Calculated properties

Calculations on Br3ClI3Nb3Se (P3m1) with DFT-HSE06 yield a theoretical band gap of 1.5 eV. With DFT-HSE06, we obtain for B4Ni3O10Zn (P1) a theoretical band gap of 5.3 eV. With DFT-HSE06, we obtain for CuGaLa3Se7 (P63) a theoretical band gap of 0.0 eV. With DFT-HSE06, we obtain for Br6K2Tc (Fm-3m) a theoretical band gap of 2.5 eV.